Task: estimate the r²SCAN+U result for MgMn$_2$(BO$_3$)$_2$ [R3].
Answer: Bader partial charge averaged over Mg sites 1.76 e, Bader partial charge averaged over Mn sites 1.55 e, Bader partial charge averaged over B sites 2.41 e and Bader partial charge averaged over O sites -1.61 e

Q: What does r2SCAN give for Li$_3$LaCe$_2$S$_6$ [C2/m]?
A: The Bader partial charge averaged over Li sites is 0.92 e, the Bader partial charge averaged over La sites is 1.90 e, the Bader partial charge averaged over Ce sites is 1.86 e and the Bader partial charge averaged over S sites is -1.40 e.

Q: What does r2SCAN give for Ti$_2$FePdPt$_2$Al$_2$ [P$\bar{4}$m2]?
A: The Bader partial charge averaged over Ti sites is 1.51 e, the Bader partial charge averaged over Fe sites is -0.54 e, the Bader partial charge averaged over Pd sites is -1.15 e, the Bader partial charge averaged over Pt sites is -2.43 e and the Bader partial charge averaged over Al sites is 1.77 e.

Task: estimate the r2SCAN result for AgPd$_3$O$_6$ [Cmmm].
Answer: Bader partial charge averaged over Ag sites 1.02 e, Bader partial charge averaged over Pd sites 1.34 e and Bader partial charge averaged over O sites -0.84 e

Task: estimate the r²SCAN+rVV10 result for K2TaCl6 [Fm-3m].
Answer: Bader partial charge averaged over K sites 0.89 e, Bader partial charge averaged over Ta sites 2.29 e and Bader partial charge averaged over Cl sites -0.68 e

Q: What does r2SCAN give for BaPd2Zn2 [Fddd]?
A: The Bader partial charge averaged over Ba sites is 1.31 e, the Bader partial charge averaged over Pd sites is -0.77 e and the Bader partial charge averaged over Zn sites is 0.12 e.

Q: What does r2SCAN give for Na$_2$PdH$_4$ [I4/mmm]?
A: The Bader partial charge averaged over Na sites is 0.85 e, the Bader partial charge averaged over Pd sites is -0.14 e and the Bader partial charge averaged over H sites is -0.39 e.

Task: estimate the r2SCAN result for AgRhSe$_2$ [R$\bar{3}$m].
Answer: Bader partial charge averaged over Ag sites 0.24 e, Bader partial charge averaged over Rh sites 0.38 e and Bader partial charge averaged over Se sites -0.31 e

Q: What does r2SCAN give for Zr$_2$ON$_2$ [C2]?
A: The Bader partial charge averaged over Zr sites is 2.45 e, the Bader partial charge averaged over O sites is -1.40 e and the Bader partial charge averaged over N sites is -1.75 e.

Task: estimate the r²SCAN+rVV10 result for RbLiSrI4 [P21/m].
Answer: Bader partial charge averaged over Rb sites 0.85 e, Bader partial charge averaged over Li sites 0.88 e, Bader partial charge averaged over Sr sites 1.57 e and Bader partial charge averaged over I sites -0.82 e

Q: What does r2SCAN give for Zr$_2$ZnN [P6$_3$/mmc]?
A: The Bader partial charge averaged over Zr sites is 1.55 e, the Bader partial charge averaged over Zn sites is -1.12 e and the Bader partial charge averaged over N sites is -1.98 e.

Task: estimate the r2SCAN result for Au$_3$Sb [Pm$\bar{3}$m].
Answer: Bader partial charge averaged over Au sites -0.20 e and Bader partial charge averaged over Sb sites 0.59 e

Q: What does r2SCAN give for GaPO4 [P21]?
A: The Bader partial charge averaged over Ga sites is 2.09 e, the Bader partial charge averaged over P sites is 3.92 e and the Bader partial charge averaged over O sites is -1.50 e.

Task: estimate the r2SCAN result for CaMgIn$_2$ [P4/mmm].
Answer: Bader partial charge averaged over Ca sites 1.30 e, Bader partial charge averaged over Mg sites 1.47 e and Bader partial charge averaged over In sites -1.39 e

Task: estimate the r2SCAN result for Nd$_4$PdO$_7$ [P$\bar{1}$].
Answer: Bader partial charge averaged over Nd sites 2.17 e, Bader partial charge averaged over Pd sites 0.72 e and Bader partial charge averaged over O sites -1.34 e

Task: estimate the r2SCAN result for Cs2OsF6 [I4/mmm].
Answer: Bader partial charge averaged over Cs sites 0.94 e, Bader partial charge averaged over Os sites 2.29 e and Bader partial charge averaged over F sites -0.70 e

Task: estimate the r²SCAN+rVV10 result for C$_{28}$H$_{32}$B$_2$N$_8$O$_2$S$_4$U [P$\bar{1}$].
Answer: Bader partial charge averaged over N sites -1.39 e, Bader partial charge averaged over H sites 0.03 e, Bader partial charge averaged over U sites 2.68 e, Bader partial charge averaged over B sites 2.09 e, Bader partial charge averaged over C sites 0.21 e and Bader partial charge averaged over O sites -0.94 e

Task: estimate the r2SCAN result for Co$_2$NiP [I$\bar{4}$].
Answer: Bader partial charge averaged over Co sites 0.24 e, Bader partial charge averaged over Ni sites 0.03 e and Bader partial charge averaged over P sites -0.51 e

Q: What does r2SCAN give for FeAm$_4$OS$_6$ [P6$_3$mc]?
A: The Bader partial charge averaged over Fe sites is 1.17 e, the Bader partial charge averaged over Am sites is 1.77 e, the Bader partial charge averaged over O sites is -1.30 e and the Bader partial charge averaged over S sites is -1.16 e.

Task: estimate the r2SCAN result for LiAc2SbO6 [C2/m].
Answer: Bader partial charge averaged over Li sites 0.91 e, Bader partial charge averaged over Ac sites 2.29 e, Bader partial charge averaged over Sb sites 2.99 e and Bader partial charge averaged over O sites -1.41 e

Q: What does r²SCAN+rVV10 give for Ra2MgAs2 [Ibam]?
A: The Bader partial charge averaged over Ra sites is 1.32 e, the Bader partial charge averaged over Mg sites is 1.56 e and the Bader partial charge averaged over As sites is -2.10 e.

Q: What does r2SCAN give for BaCuSi2 [Pmmn]?
A: The Bader partial charge averaged over Ba sites is 1.16 e, the Bader partial charge averaged over Cu sites is -0.40 e and the Bader partial charge averaged over Si sites is -0.38 e.

Q: What does r2SCAN give for Sc$_3$Zr$_3$NiTe$_2$ [P$\bar{6}$2m]?
A: The Bader partial charge averaged over Sc sites is 1.33 e, the Bader partial charge averaged over Zr sites is 0.65 e, the Bader partial charge averaged over Ni sites is -2.30 e and the Bader partial charge averaged over Te sites is -1.83 e.

Task: estimate the r2SCAN result for ReIr$_3$ [P6$_3$/mmc].
Answer: Bader partial charge averaged over Re sites 0.78 e and Bader partial charge averaged over Ir sites -0.26 e